DFT results

* bare Ru(0001) slab, surface Ru atom (bonded to H and 9 Ru; level with the adsorbate-free surface's top heavy atom; one of 3 alike) beside intact adsorbed Hf(OtBu)4, coverage 0.63 per nm²: r2SCAN+rVV10 interatomic distance between bonded Ru and H atoms 2.06 angstrom, shortest Ru–Ru bond length 2.56 angstrom, maximum Ru–Ru bond length 2.75 angstrom